First-principles data

## bare monoclinic HfO2(001), Al atom (bonded to 3 C, and to O of the surface) of intact adsorbed AlEt3, coverage 0.95 per nm²
r2SCAN+rVV10 results
remark: the surface is metastable, as it has a lower form; at best metastable, as a reacted form is lower
shortest Al-C bond distance: 1.97 angstrom
longest Al–C bond length: 2.11 angstrom
Al–O bond length to the surface: 1.79 angstrom
height z (z = 0 at the top heavy atom of the adsorbate-free surface): 1.8 angstrom